{"formula": "HfZrO4", "sg": "Pc", "case": "Co_Hf, polar orthorhombic phase, Hf and Zr in alternate (001) planes, charge -1, spin 2, about C1 symmetry, nucleus: Zr with 7 O at 2.00 to 2.29 Å, 3.54 Å from the atom with the most spin", "xc": "hybrid DFT (HSE06)", "remark": "hardly checked against measurements for such a metal; the isotropic part lacks core polarization", "axial ⁹¹Zr hyperfine coupling b (A∥ = a + 2b) [MHz]": -0.39}
{"formula": "monoclinic ZrO2", "sg": "P21/c", "case": "Cl on O's site next to Sc on Zr's site, charge -1, spin 1/2, on the O site with 3 Zr at a mean 2.09 Å, about C1 symmetry, nucleus: Zr with 7 O at 2.05 to 2.30 Å, 5.6 Å from the atom with the most spin", "xc": "DD-PBE0 on HSE06 geometries", "remark": "hardly checked against measurements for such a metal; the orbital term is left out, and may be large; the isotropic part lacks core polarization", "axial ⁹¹Zr hyperfine coupling b (A∥ = a + 2b) [MHz]": 0.36}